First-principles data

compound & space group & system & method & remark & result \\
\hline
PtZnLa2O6 & No. 148 & - & GW (G0W0@HSE06) & - & theoretical electronic band gap 4.11 eV \\
Sr3BSbO3 & No. 194 & - & GGA-PBEsol & - & average electron effective mass 0.82 m0 \\
ZrSi2C3 & No. 119 & - & GGA-PBEsol & doubtful: the cell is unstable against strain in DFT & C11 370.7 GPa; C12 48.35 GPa; C13 130.7 GPa; C33 307.7 GPa; C44 -16.45 GPa \\
CuNi & No. 187 & keeping the PdCu lattice & r2SCAN meta-GGA & - & total magnetic moment per atom 0.31 μB per atom \\
PdMgSrGe2 & No. 119 & strained +4.5% in shear between [100] and [001] & r2SCAN meta-GGA & - & average DOS within approximately ±0.2 eV of the Fermi level 0.307 states/eV per atom; strain energy 6.804 meV per atom; σ_shear 2.307 GPa \\
AlB2-type YB2 & - & - & r2SCAN meta-GGA & - & c-axis resistivity–mean free path product 14.95 10⁻¹⁶ Ω m² \\
Ni2CoIn3 & Cmmm & - & r2SCAN meta-GGA & - & e-ph coupling constant 0.204; mean free path of electrons at 300 K 11.83 nm \\
LaMg4Ba & No. 216 & - & r2SCAN meta-GGA & - & average DOS within approximately ±0.2 eV of the Fermi level 0.876 states/eV per atom; free-carrier plasma energy averaged over all directions 3.023 eV; bulk resistivity × MFP, directional mean 21.08 10⁻¹⁶ Ω m² \\